First-principles data

Sr2Pd3AlGe4 (space group P-4m2) was studied in r2SCAN, where its interband ε2 (3 eV) equals 9.7 and its interband ε2 (5 eV) equals 7.2. Within r2SCAN shifted to the HSE06 gap, K2CrTe3O12 (space group C2/m) is found to have a refractive index at long wavelengths of 1.91, an electronic permittivity of 3.67, a refractive index at 589 nm of 2.00, a birefringence at long wavelengths of 0.158, a birefringence at 589 nm of 0.248 and an onset of direct absorption at 1 per μm of 2.53 eV. Within r2SCAN, the 99Ru nuclear gamma resonance (NGR) spectrum of La6Mg23Ru (space group Fm-3m) is found to have an isomer shift against Ru metal (Ru) of 0.53 mm/s and a quadrupole coupling (Ru) of 0.00 mm/s. CaAgAu2Zn4 (space group R-3m) was studied in r2SCAN, where its colour CIELAB (L*) equals 90, its colour CIELAB (a*) equals -2, its colour CIELAB (b*) equals 10 and its colour CIELAB (C*) equals 10.